DFT results

Crystal, Symmetry, Method, V/N [Å³ per atom]
Ba2Hf2As3Br3, P-6m2, DFT-PBEsol, 27.1